Simulation summary

SnSiO4, (010) slab, about 10 Å thick ({110} on the underlying tetragonal axes), with S for the outermost O by DFT (PBE) -> DOS near EF (about ±0.2 eV) 0.087 states/eV per atom
PtCo(001) surface [P2/m], 6.5 Å film by DFT (PBEsol) -> DOS near EF (about ±0.2 eV) 1.182 states/eV per atom, spin polarization P close to the Fermi level -64.07 %, largest local spin magnetic moment μ_spin 1.919 μB
CsCl-type ruthenium monosilicide [Pm-3m] by DFT-LDA (remark: doubtful) -> DOS near EF (about ±0.2 eV) 0.125 states/eV per atom
L12 PtFe3(111) surface [Pm-3m], 8.5 Å film by DFT (PBE) -> DOS near EF (about ±0.2 eV) 1.163 states/eV per atom, largest local spin magnetic moment μ_spin 2.835 μB
Ti2ZrN3(010) surface [Immm], 6.6 Å film by DFT (PBE) -> DOS near EF (about ±0.2 eV) 0.423 states/eV per atom
hafnium disilicide (HfSi2), (110) slab, about 11 Å thick by DFT (PBE) -> DOS near EF (about ±0.2 eV) 0.383 states/eV per atom
aluminium (Al), (111) slab, 20.9 Å film by DFT (PBEsol) -> DOS near EF (about ±0.2 eV) 0.370 states/eV per atom
ZnAgMg2(110) surface [Fm-3m], 14.1 Å film by r2SCAN meta-GGA -> DOS near EF (about ±0.2 eV) 0.313 states/eV per atom